Simulation summary

Task: estimate the HSE06 hybrid DFT result for KSe3 in C2.
Answer: electronic part of the relative permittivity (εel) 6.47, real part of the refractive index 2.54, n_max − n_min 0.881, reflectance in the transparent region below the gap 0.190 and electronic polarizability αe 18.7 Å³ per formula unit

Task: estimate the r2SCAN meta-GGA result for NaAs in P212121.
Answer: wavenumber of the most intense infrared band 165 cm-1, intensity of the strongest IR band 55.9 km/mol, infrared intensity sum 237 km/mol and highest polar longitudinal optical phonon frequency 230 cm-1

Task: estimate the r²SCAN+rVV10 result for InAsSe in Pnma (temperature: 300 K).
Answer: third-order force as a percentage of the second-order force for classical thermal displacements 18, % of heat-carrying phonon scattering from 4ph processes 10 and coherences' conductivity κC as a percentage of total lattice thermal conductivity 2

Task: estimate the r²SCAN + SOC result for free holes in SnAlAgTe4 in I-4 (remark: The undoped crystal's own electrons and holes change the coefficient by 10 μV/K or more up to 10¹⁹ per cm³ at 900 K, and the second set's often at heavier doping and lower temperature too. Those values hang on the gap, and on giving electrons and holes the same relaxation time. r2SCAN usually makes a gap too narrow. HSE06 gives these bands a gap of 0.96 eV).
Answer: largest ratio of power factor to scattering time at 300 K with a thermopower of at least 100 μV/K in magnitude 2.7 ×10¹⁰ W/(m K² s) and largest ratio of power factor to scattering time at 600 K with a thermopower of at least 100 μV/K in magnitude 22 ×10¹⁰ W/(m K² s)

Q: What does r2SCAN meta-GGA give for trirutile-type Ta2MgO6?
A: The (s11 + s12) at T = 0 K is 2.86 1/TPa, the elastic compliance constant s13 at T = 0 K is -0.85 1/TPa and the elastic compliance constant s33 at T = 0 K is 2.96 1/TPa.

Q: What does r2SCAN meta-GGA give for MoDyB4 in Pbam?
A: The mean on-site interatomic force constant (IFC) for Dy is 204 N/m, the mean on-site interatomic force constant (IFC) for Mo is 396 N/m and the mean on-site interatomic force constant (IFC) for B is 250 N/m.

Task: estimate the HSE06 + SOC result for free carriers (electrons) in Ga2Ca3Ge4O14 in C2.
Answer: maximum power factor per unit relaxation time (PF/τ) at 300 K 2.6 ×10¹⁰ W/(m K² s), maximum power factor per unit relaxation time (PF/τ) at 600 K 7.1 ×10¹⁰ W/(m K² s) and maximum power factor per unit relaxation time (PF/τ) at 900 K 13 ×10¹⁰ W/(m K² s)

Task: estimate the r²SCAN+rVV10 result for Sn2P2S6 in Pc.
Answer: cv at 298 K 0.440 kJ/(kg K)

Q: What does r2SCAN meta-GGA give for Zn11Pr3 in Immm?
A: The total e–ph coupling constant is 0.58, the proportion of the total e-ph coupling strength λ carried by the three lowest-lying branches is 30 %, the superconducting critical temperature Tc in the absence of 4f moments is 1.3 K, the anisotropic superconducting Tc neglecting 4f magnetic moments is 1.4 K, the McMillan Tc neglecting 4f magnetic moments is 1.5 K and the Allen–Dynes Tc neglecting 4f magnetic moments is 1.6 K.

Q: What does r2SCAN meta-GGA give for ThWO4(TeO3) in P21/c (at 300 K)?
A: The median heat-carrier MFP is 6.2 nm, the median velocity of the phonons responsible for heat conduction is 1.8 km s⁻¹ and the median relaxation time τ of the heat carriers is 4.4 ps.

Task: estimate the r2SCAN meta-GGA result for Sr2RuNbO6 in I4/m (at 600 K).
Answer: wavenumber below which vibrational modes carry 50% of the heat current 110 cm-1 and wavenumber below which vibrational modes carry 90% of the heat current 328 cm-1

Q: What does r2SCAN meta-GGA give for Tb(HCO2)3 in R3m (remark: signs depend on the cell's orientation)?
A: The ionic contribution to the clamped EO tensor element r22 is -1.43 pm/V, the ionic contribution to the clamped EO tensor element r51 is -1.51 pm/V, the ionic contribution to the clamped EO tensor element r33 is 0.77 pm/V and the ionic contribution to the clamped EO tensor element r13 is -0.76 pm/V.

Q: What does r²SCAN and HSE06 give for Mn(BH4)2 in P-4n2?
A: The elastic stiffness C11 is 36.2 GPa, the elastic stiffness C12 is 28.5 GPa, the elastic stiffness C13 is 26.6 GPa, the elastic stiffness C33 is 47.4 GPa, the elastic stiffness C44 is 10.6 GPa and the elastic stiffness C66 is 22.0 GPa.

Q: What does r2SCAN meta-GGA give for Lu2Hf2O7 in C2/m (remark: without LO-TO splitting)?
A: The top zone-centre optical mode is 880 cm-1.

Task: estimate the r2SCAN meta-GGA result for SrLi2GeS4 in I-42m (temperature: 300 K).
Answer: κph ∥ a 3.6 W/m·K, phonon thermal conductivity along b 3.6 W/m·K and lattice thermal conductivity along [001] 2.8 W/m·K

Task: estimate the r2SCAN meta-GGA result for PtNd2BaO5 in P4/mbm.
Answer: highest polar longitudinal optical phonon frequency 693 cm-1